According to HSE06, the (100) ordered W$_{0.5}$Mo$_{0.5}$ surface [P4/nmm] (11.1-Å-thick slab) (remark: doubtful: it includes the strain energy of another functional's geometry) has a γ$_{surf}$ of 3.52 J/m^2.
According to r2SCAN, the (100) Ni$_{7}$GaAs$_{2}$ surface [I4/mmm] (5.4-Å-thick slab) (remark: doubtful: the cells may differ in a second way, such as a distortion that only some of them made, so their differences needn't come from the stated change) has a γ$_{surf}$ of 1.67 J/m^2.
At the PET-OMat-S+D3(BJ) (machine-learned potential) level, the (11$\bar{2}$0) LiLuTe$_{2}$ surface [R$\bar{3}$m] (10.5-Å-thick slab) shows a γ$_{surf}$ of 0.85 J/m^2.
According to PET-OMat-S+D3(BJ) (machine-learned potential), the (11$\bar{2}$0) BaSrPBr surface [R3m] (4.5-Å-thick slab) has a γ$_{surf}$ of 0.62 J/m^2.
At the r2SCAN+rVV10 level, the (001) scheelite-type lithium scandium tetrafluoride surface (12.5-Å-thick slab) shows a γ$_{surf}$ of 0.68 J/m^2.
According to vdW-DF-cx, the (11-20) surface of B2PSb [R3m] (5.2 Å film) (remark: doubtful: it includes the strain energy of another functional's geometry) has a γ$_{surf}$ of 1.47 J/m^2.
According to PBEsol, the (010) surface of Pb5CdS6 [C2/m] (6.2 Å film) has a γ$_{surf}$ of 0.60 J/m^2.
At the MACE-MPA-0 (machine-learned potential) level, the (010) Ag$_{3}$Zn$_{3}$Al$_{2}$ surface [C2/m] (11.4-Å-thick slab) shows a γ$_{surf}$ of 0.67 J/m^2.
At the r2SCAN+rVV10 level, the (001) Sr$_{2}$TcO$_{4}$ surface [I4/mmm] (6.4-Å-thick slab) (remark: doubtful: it includes the strain energy of another functional's geometry) shows a γ$_{surf}$ of 0.98 J/m^2.
According to SevenNet-0 (machine-learned potential), the (100) UAsS surface [P4/nmm] (9.5-Å-thick slab) has a γ$_{surf}$ of 0.92 J/m^2.
At the r2SCAN level, the (010) surface of Hf2Se3 [C2/c] (22.3 Å film) shows a γ$_{surf}$ of 0.64 J/m^2.
At the PBEsol level, the (11$\bar{2}$0) RuNi$_{2}$Cu surface [P$\bar{6}$m2] (7.7-Å-thick slab) shows a γ$_{surf}$ of 2.69 J/m^2.
According to HSE03, the (010) surface of Nb2Mo3Si10 [Fmmm] (8.0 Å film) (remark: doubtful: it includes the strain energy of another functional's geometry) has a γ$_{surf}$ of 2.24 J/m^2.
At the HSE06 level, the (110) ordered Ba$_{0.25}$Ca$_{0.75}$Se surface [P4/mmm] (6.1-Å-thick slab) shows a γ$_{surf}$ of 0.30 J/m^2.
According to HSE06, the (100) surface of PdIn [C2/m] (6.6 Å film) (remark: doubtful: it includes the strain energy of another functional's geometry) has a γ$_{surf}$ of 1.32 J/m^2.
At the r2SCAN level, the (010) GaAlPSb surface [Cm] (4.1-Å-thick slab) shows a γ$_{surf}$ of 0.50 J/m^2.
At the r2SCAN+rVV10 level, the (001) SrMgGe$_{3}$ surface [Cmcm] (8.1-Å-thick slab) (remark: doubtful: it includes the strain energy of another functional's geometry) shows a γ$_{surf}$ of 0.86 J/m^2.
According to r2SCAN+D3(BJ)-ATM, the (010) Ga$_{5}$AlP$_{4}$As$_{2}$ surface [Cm] (5.8-Å-thick slab) (remark: doubtful: it includes the strain energy of another functional's geometry) has a γ$_{surf}$ of 0.97 J/m^2.
At the PBEsol level, the (001) Ti$_{4}$Pd$_{4}$Zn surface [I4/mmm] (3.8-Å-thick slab) shows a γ$_{surf}$ of 1.95 J/m^2.
At the LDA level, the (110) Li$_{2}$CaI$_{4}$ surface [C2/m] (13.0-Å-thick slab) (remark: doubtful: it includes the strain energy of another functional's geometry) shows a γ$_{surf}$ of 0.24 J/m^2.
At the PET-MAD-S 1.6+D3(BJ) (machine-learned potential) level, the (110) SrHN surface [I4mm] (13.2-Å-thick slab) shows a γ$_{surf}$ of 0.34 J/m^2.
According to PET-OMat-S (machine-learned potential), the (010) InAlPAs surface [Pmm2] (10.2-Å-thick slab) has a γ$_{surf}$ of 0.65 J/m^2.
According to HSE06, the (100) surface of HfTi2Ga2 [P4/mbm] (10.8 Å film) (remark: doubtful: it includes the strain energy of another functional's geometry) has a γ$_{surf}$ of 2.18 J/m^2.
According to BEEF-vdW, the (0001) Ni$_{3}$AuSb$_{8}$ surface [R$\bar{3}$] (10.9-Å-thick slab) (remark: doubtful: it includes the strain energy of another functional's geometry) has a γ$_{surf}$ of 0.96 J/m^2.
At the LDA level, the (100) MgPb$_{2}$SSe$_{2}$ surface [Imm2] (4.1-Å-thick slab) (remark: doubtful: it includes the strain energy of another functional's geometry) shows a γ$_{surf}$ of 0.39 J/m^2.
At the HISS level, the (110) surface of Sr2AuN [P21/m] (8.9 Å film) (remark: doubtful: it includes the strain energy of another functional's geometry) shows a γ$_{surf}$ of 0.87 J/m^2.
At the PBEsol level, the (101) Cr$_{3}$B$_{2}$ surface [P4/mbm] (7.6-Å-thick slab) (remark: doubtful: the cells may be in different spin or electronic states, so their differences needn't come from the stated change) shows a γ$_{surf}$ of 4.07 J/m^2.
According to PET-OMat-S (machine-learned potential), the (110) HfZr$_{3}$CN$_{3}$ surface [P4mm] (6.9-Å-thick slab) has a γ$_{surf}$ of 1.26 J/m^2.
According to LDA, the (010) surface of YNiAl3 [Pnma] (8.0 Å film) (remark: doubtful: it includes the strain energy of another functional's geometry) has a γ$_{surf}$ of 1.77 J/m^2.
At the PBEsol level, the (110) surface of CoNi2Te2 [Ibam] (10.3 Å film) shows a γ$_{surf}$ of 1.18 J/m^2.
At the r2SCAN+SOC level, the (11$\bar{2}$0) BaAuSn surface [P6$_{3}$/mmc] (9.4-Å-thick slab) shows a γ$_{surf}$ of 0.70 J/m^2.
At the r2SCAN+D4 level, the (100) surface of LaBiO2Te [I4mm] (6.1 Å film) shows a γ$_{surf}$ of 1.07 J/m^2.